## Y2Cu3Zn [Cm, monoclinic]
DFT (r2SCAN) results
C46: 10.3 GPa

## ZrTa2Se6 [C2/m, monoclinic]
hybrid DFT (HSE06) results
calculated fundamental gap including spin–orbit effects: 0.00 eV

## La2Ge2Bi [P4/mbm, tetragonal]
r²SCAN+rVV10 results
L* (CIELAB colour): 79
CIELAB a* (+ red, − green): -1
b*: 4
C*_ab: 4

## SrAu2GaAl [P4/nmm, tetragonal]
DFT (r2SCAN) results
interband imaginary permittivity ε″ at 0.5 eV: 84
interband imaginary permittivity ε″ at 0.75 eV: 62
interband imaginary permittivity ε″ at 1 eV: 45
interband imaginary permittivity ε″ at 1.25 eV: 33
interband imaginary permittivity ε″ at 1.5 eV: 26
interband imaginary permittivity ε″ at 2 eV: 14

## TlY(CO3)2 [C2/c, monoclinic]
DFT (r2SCAN) results
Tl 6s orbital occupancy per atom: 1.9
VBM-referenced center of mass of the occupied Tl 6s partial DOS: -2.37 eV
Tl 6p orbital occupancy per atom: 0.5
VBM-referenced center of mass of the occupied Tl 6p partial DOS: -3.40 eV
Y 4d orbital occupancy per atom: 1.1
VBM-referenced center of mass of the occupied Y 4d partial DOS: -4.16 eV

## La3MgFe8 [R3m, rhombohedral]
DFT (r2SCAN) results
d_NN(Fe–Fe): 2.56 Å
NN La–Fe separation: 2.94 Å
NN Mg–Fe separation: 2.99 Å

## MgNiIrSn [I-4m2, tetragonal]
DFT (r2SCAN) results
E_f: -0.29 eV atom⁻¹

## CeGeO [I4/mmm]
hybrid DFT (HSE06) results
calculated VBM–CBM gap: 0.00 eV